## gas-phase abstraction Pt(MeCp)(CH3)3 + F → Pt(cyclo[C(CH2)CHCHCHCH])(CH3)3 + HF
PW6B95-D3(BJ)//ωB97X-D3(BJ) results
remark: the same calculation in ωB97M-V missed its lab check on transition metals' reaction enthalpies
298 K reaction enthalpy: -181.3 kJ mol⁻¹

## ligand redistribution WH3(O)F(g) + SiH4(g) → WH4(O)(g) + SiH3F(g)
PW6B95-D3(BJ)//ωB97X-D3(BJ) results
remark: not checked against measurements
298 K reaction enthalpy: 75.0 kJ mol⁻¹

## ligand redistribution RuOF4(g) + TiCl4(g) → RuOClF3(g) + TiCl3F(g)
CCSD(T)//ωB97X-D3(BJ) results
remark: not checked against measurements
298 K reaction enthalpy: -61.7 kJ mol⁻¹

## ligand redistribution Sn(CH3)4(g) + SiCl(CH3)3(g) → Sn(CH3)3Cl(g) + Si(CH3)4(g)
PW6B95-D3(BJ)//ωB97X-D3(BJ) results
remark: not checked against measurements
298 K reaction enthalpy: -18.0 kJ mol⁻¹

## gas-phase protolysis Ni(CH2CHCH2)Cp + CH3SH → Ni(CH2CHCH2)(CH3S) + CpH
CCSD(T)//ωB97X-D3(BJ) results
remark: the same calculation in ωB97M-V missed its lab check on transition metals' reaction enthalpies; a large T1 diagnostic
298 K reaction enthalpy: 99.2 kJ mol⁻¹

## the gas-phase abstraction SiCl(CH3)3 + NH2 → SiCl(CH2)(CH3)2 + NH3
PW6B95-D3(BJ)//ωB97X-D3(BJ) results
298 K reaction enthalpy: -20.7 kJ mol⁻¹

## ligand redistribution TiHF3(g) + BH3(g) → TiH2F2(g) + BH2F(g)
ωB97M-V//ωB97X-D3(BJ) results
remark: not checked against measurements
298 K reaction enthalpy: 63.0 kJ mol⁻¹
reaction Gibbs energy ΔrG at 100 °C and 1 bar: 56.5 kJ mol⁻¹
reaction Gibbs energy ΔrG at 200 °C and 1 bar: 54.9 kJ mol⁻¹
reaction Gibbs energy ΔrG at 300 °C and 1 bar: 53.2 kJ mol⁻¹
reaction Gibbs energy ΔrG at 400 °C and 1 bar: 51.6 kJ mol⁻¹

## the gas-phase ligand exchange MoCp2Cl2 + Al(CH3)3 → Mo(CH3)Cp2Cl + Al(CH3)2Cl
r2SCAN-D4//ωB97X-D3(BJ) results
remark: not checked against measurements
298 K reaction enthalpy: -51.0 kJ mol⁻¹